First-principles data

We ran DFT (r2SCAN) on a neutral vacant arsenic site (VAs) (8-fold site) in orthorhombic Ca$_2$CdAs$_2$ (Cmc2$_1$) (30-atom supercell) and found that its total magnetic moment per cell is 1 μ_B and its largest local spin magnetic moment μ$_{spin}$ is 0.099 μ_B.
We ran HISS on a (11$\bar{2}$0)-oriented surface of trigonal NaMgCuF$_6$ (P312) (5.1 Å thick film) (remark: doubtful: the run may have ended in a false, metastable or unconverged electronic or spin state) and found that its E$_{vac}$ − E$_{CBM}$ is 7.13 eV.
We ran HSE12s on a (110)-oriented surface of tetragonal TaAu (P4/mmm) (12.2 Å thick film) (remark: doubtful: it includes the strain energy of another functional's geometry) and found that its surface energy is 2.13 J m-2.
When an indium dopant on a cadmium site (InCd) in rhombohedral CdHg$_2$Zn$_2$S$_5$ (R3m) (1 out of 4) is calculated with hybrid DFT (HSE06), the calculated maximum bandgap in the neighbourhood of the Fermi energy is 1.000 eV and the calculated E$_{LUMO}$ − E$_{HOMO}$ is 0.000 eV.